V [Im-3m], +1.5% uniaxial strain along [111] by TASK -> ρ × λ parallel to the c axis 3.411 10⁻¹⁶ Ω m²
yttrium zinc phosphide YZnP [P-6m2, #187] by DFT (r2SCAN) -> ρ × λ parallel to the c axis 86.16 10⁻¹⁶ Ω m²
rhodium nickel phosphide RhNiP [P4/nmm, #129] by DFT (r2SCAN) -> ρ × λ parallel to the c axis 35.02 10⁻¹⁶ Ω m²
ScPt2Sn intermetallic [I4/mmm, #139] by DFT (PBEsol) -> ρ × λ parallel to the c axis 9.645 10⁻¹⁶ Ω m²